Simulation summary

cubic scandium oxide in Ia-3 by r2SCAN meta-GGA => phonon band maximum for the 160-site supercell without the non-analytical correction (NAC) 703 cm-1
α-Al2O3 in R-3c by r2SCAN meta-GGA => phonon band maximum for the 190-site supercell without the non-analytical correction (NAC) 877 cm-1
CuAu-I ordered InGaAs2 in P-4m2, In and Ga in alternate (001) planes (the real alloy is mostly random) by r2SCAN meta-GGA => phonon band maximum for the 216-site supercell without the non-analytical correction (NAC) 267 cm-1
ZnTe in F-43m by r2SCAN meta-GGA => phonon band maximum for the 216-site supercell without the non-analytical correction (NAC) 204 cm-1